Task: estimate the DFT-r2SCAN result for Ta2Te (space group P21/m).
Answer: ρ_calc 13.19 g cm⁻³, energy relative to the most stable decomposition products 276 meV atom⁻¹, cohesive energy (E_coh) 6.06 eV atom⁻¹ and DOS at EF 0.62 per eV per atom

Q: What does r2SCAN+rVV10 give for MoRb2F8 (space group Pnma, orthorhombic)?
A: The ρ_calc is 4.22 g cm⁻³, the energy relative to the most stable decomposition products is -56 meV atom⁻¹ and the cohesive energy (E_coh) is 4.29 eV atom⁻¹.

Q: What does DFT-r2SCAN give for Zn2BaP2 (space group P-3m1, trigonal)?
A: The ρ_calc is 4.96 g cm⁻³ and the cohesive energy (E_coh) is 3.15 eV atom⁻¹.

Task: estimate the r2SCAN+rVV10 result for LaCaN4 (space group C2, monoclinic).
Answer: ρ_calc 4.74 g cm⁻³, energy relative to the most stable decomposition products 29 meV atom⁻¹, cohesive energy (E_coh) 5.17 eV atom⁻¹ and DOS at EF 0.46 per eV per atom

Q: What does DFT-r2SCAN give for Pr3Si2S8Cl (space group C2/c, monoclinic)?
A: The ρ_calc is 3.85 g cm⁻³ and the energy relative to the most stable decomposition products is -3 meV atom⁻¹.
In the lab, it shows a density of 3.972 g/cm³ (single crystal, X-ray density).

Task: estimate the DFT-PBEsol result for Ti2Hf2N3 (space group C2/m, monoclinic).
Answer: ρ_calc 9.93 g cm⁻³, energy relative to the most stable decomposition products 1 meV atom⁻¹ and DOS at EF 0.44 per eV per atom

Q: What does DFT-r2SCAN give for MnBa2O3 (space group C2/c, monoclinic)?
A: The ρ_calc is 6.00 g cm⁻³, the energy relative to the most stable decomposition products is -11 meV atom⁻¹ and the cohesive energy (E_coh) is 5.19 eV atom⁻¹.

Task: estimate the DFT-r2SCAN result for Gd3Hg5 (space group Cmcm).
Answer: ρ_calc 12.20 g cm⁻³, energy relative to the most stable decomposition products 1 meV atom⁻¹, cohesive energy (E_coh) 2.30 eV atom⁻¹ and DOS at EF 0.53 per eV per atom

Q: What does DFT-r2SCAN give for Pd2LaLi4 (space group P42/mnm, tetragonal)?
A: The ρ_calc is 4.90 g cm⁻³, the energy relative to the most stable decomposition products is 3 meV atom⁻¹, the cohesive energy (E_coh) is 3.03 eV atom⁻¹ and the DOS at EF is 0.39 per eV per atom.

Task: estimate the DFT-r2SCAN result for Sr9Ca17BeO27 (space group R3m).
Answer: ρ_calc 3.97 g cm⁻³, energy relative to the most stable decomposition products 70 meV atom⁻¹ and cohesive energy (E_coh) 5.51 eV atom⁻¹

Task: estimate the DFT-r2SCAN result for Ca11SnO12F12 (space group P1, triclinic).
Answer: ρ_calc 3.39 g cm⁻³, energy relative to the most stable decomposition products 156 meV atom⁻¹ and cohesive energy (E_coh) 5.01 eV atom⁻¹

Task: estimate the optB86b-vdW result for Al2Mg2Se3S2 (space group P-3m1, trigonal).
Answer: ρ_calc 3.36 g cm⁻³ and energy relative to the most stable decomposition products 6 meV atom⁻¹